First-principles data

According to r2SCAN meta-GGA, K2Li2SrF7 [C2/m] has a VBM offset between the two spin channels of 0.10 eV and an opposite-spin CBM relative to the overall CBM of 7.86 eV.
At the r2SCAN+U level, Fr2LiMoF6 [Fm-3m] shows a VBM offset between the two spin channels of 2.47 eV and an opposite-spin CBM relative to the overall CBM of 0.07 eV.
At the r2SCAN+U+rVV10 level, Rb2CrI2Cl2 [Cmce, #64] shows a VBM offset between the two spin channels of 1.27 eV and an opposite-spin CBM relative to the overall CBM of 2.19 eV.
At the r2SCAN+U level, Mn(SO4)F [P-1, #2] shows a VBM offset between the two spin channels of 0.67 eV and an opposite-spin CBM relative to the overall CBM of 2.32 eV.